Computed values

Compound  Space group  Case  Functional  Remark  Germanium-73 hyperfine tensor eigenvalue closest to zero [MHz]  ⁷³Ge A-tensor principal component (second largest in magnitude) [MHz]  Principal component of A(⁷³Ge) with the largest absolute value [MHz]
germanium  -  Cr on a lattice site (CrGe), at the measured lattice, charge -1, spin 3/2, about C3v symmetry, nucleus: Ge with 4 Ge at 2.42 to 2.45 Å, 4.12 Å from the atom with the most spin, mean of 3 alike  HSE06  may be spin-contaminated; sensitive to the k-mesh; rough, as it's sensitive to the k-mesh; the isotropic part lacks core polarization  -6.74  -6.75  -7.31
rutile germanium dioxide  P4₂/mnm, tetragonal  substitutional Mo impurity at the Ge site (MoGe), charge 0, spin 1, about D2h symmetry, nucleus: Ge with 6 O at 1.88 to 1.90 Å, 3.45 Å from the atom with the most spin, mean of 4 alike  HSE06  the isotropic part lacks core polarization  -4.74  -4.74  -5.30